Simulation summary

[DFT (PBE)] Bi3SbTe6, 2D sheet, -2.4% equibiaxial in-plane strain: calculated min. direct gap = 1.193 eV
[optB88-vdW] rhombohedral AgYF4 (R-3m, No. 166): calculated min. direct gap = 2.443 eV